Computed values

| formula | symmetry | system | measured | theory | remark | result |
|---|---|---|---|---|---|---|
| Al1 F6 Sr1 | Fm-3m, No. 225 | +2.4% biaxial strain in the (001) plane | - | OFR2 | - | calculated band gap 0.00 eV |
| Co2 Sc1 Sn1 | Fm-3m, No. 225 | -1.5% biaxial strain in the (001) plane | unstrained Co2 Sc1 Sn1 (Fm-3m): saturation moment per atom 0.255 μB (at 4.2 or 5 K) | r²SCAN | - | net magnetic moment 0.28 μB per atom |
| GeC | R-3m | +3% biaxial strain in the (10-10) plane | - | WC | - | volume 13.0 Å³ per atom |
| C2 N1 Nb1 Ti2 | P3m1, No. 156 | - | - | PBEsol | - | density of states within about 0.2 eV of the Fermi level 0.341 states/eV per atom; shear modulus (Hill average) 198.1 GPa; Young's modulus (Hill average) 483.4 GPa; elastic constant C11 544.3 GPa; elastic constant C12 140.0 GPa; elastic constant C13 177.8 GPa |
| Ir1 Li1 S2 | P3m1, No. 156 | - | - | HSE06 | - | calculated band gap 2.36 eV |
| Cu1 Ga1 Hg2 S4 | I-42m, No. 121 | - | - | r²SCAN | doubtful: the gap is so narrow that the bands may be inverted | hole mass (harmonic mean over directions) 0.150 m_e |
| Ag1 La1 Mo2 O8 | I-4, No. 82 | at 20 GPa | - | MACE-MPA-0 (machine-learned potential) | - | volume 12.2 Å³ per atom |
| Al3 As1 P1 Sb1 | C222_1, No. 20 | - | - | r²SCAN | - | hole mass (harmonic mean over directions) 0.330 m_e |
| Sc2CuAuC | P4/mmm | at 4 GPa | - | LDA | - | density of states within about 0.2 eV of the Fermi level 0.560 states/eV per atom |
| Hg1 Pb2 Sn1 Te4 | R3m, No. 160 | - | - | vdW-DF-C09 | doubtful: it includes the strain energy of another functional's geometry | formation energy -0.28 eV per atom |
| InGaSe2Te | Cm | - | - | optPBE-vdW | - | shear modulus (Hill average) 10.58 GPa; Young's modulus (Hill average) 27.95 GPa; Poisson's ratio (Hill average) 0.321 |
| Al1 V3 | P4/mmm, No. 123 | -1.6% biaxial strain in the (100) plane | - | r²SCAN | - | volume 13.5 Å³ per atom |